Calculated properties

K2AgTaS4 in Fddd, (010) surface, 13.5 Å film / PET-OMat-S (machine-learned potential) / E$_{surf}$: 0.16 J/m2
Pb$_2$Sn$_2$S$_3$O, 2D sheet / HSE06@PBE / calculated band gap: 2.47 eV
Ga5AlAs6 in P3m1, Fe substituting for Ga (site 3 of 5), 1 in 15 / PBEsol (remark: doubtful: the moment doesn't fit the electron count, so bands are partly filled on this k-mesh) / cell spin magnetic moment: 3.96 Bohr magnetons / largest local magnetic moment (spin contribution): 2.907 Bohr magnetons
Ga$_4$AlN$_3$P$_2$ in R3m, No. 160, Si$_{\mathrm{N}}$ (next to 1 Al and 3 Ga), 11.1% Si doping / r2SCAN+D3(BJ) (remark: doubtful) / mean density of states in a window of roughly ±0.4 eV centred on E$_F$: 0.125 states/eV per atom
Ca3GeN in Pm-3m / PBEsol / ν$_H$: 0.224 / polycrystalline longitudinal elastic wave velocity v$_l$: 5.993 km s⁻¹ / transverse elastic wave velocity in the polycrystal: 3.574 km s⁻¹ / θ$_D$ from elastic constants: 423.6 K
MoSn3O8 in Cmmm / PBE (remark: doubtful: it includes the strain energy of another functional's geometry) / formation energy from the elements: -1.68 eV atom⁻¹
Cd$_3$Br$_2$Cl$_4$ in P$\bar{1}$, No. 2 / PBE+D3(BJ) / direction-averaged optical dielectric constant: 3.666 / orientationally averaged refractive index in the long-wavelength limit: 1.915
PtCuAl$_4$ in Cmme, No. 67 / PET-MAD-S 1.6 (machine-learned potential) / formation energy from the elements: -0.44 eV atom⁻¹
TiMoN$_2$ in P$\bar{6}$m2, No. 187, C$_{\mathrm{N}}$, 1 of 18 replaced / LDA / mean density of states in a window of roughly ±0.4 eV centred on E$_F$: 0.357 states/eV per atom
TiTaGe2Si2 in C2 / PET-OMAD-S (machine-learned potential) / Hill-averaged shear modulus G$_H$: 107.1 GPa / Young's modulus (Voigt–Reuss–Hill average): 259.3 GPa / ν$_H$: 0.211 / polycrystalline longitudinal elastic wave velocity v$_l$: 6.040 km s⁻¹ / transverse elastic wave velocity in the polycrystal: 3.656 km s⁻¹ / θ$_D$ from elastic constants: 489.3 K
CoFe, (010) film, about 8 Å thick ({110} on the underlying cubic axes), with Ru for the outermost Fe / optB86b-vdW / net spin moment: 1.72 μB/atom
Al4P3Sb in R3m, (11-20) surface, 4.0 Å film / PET-OMAD-S (machine-learned potential) / E$_{surf}$: 0.69 J/m2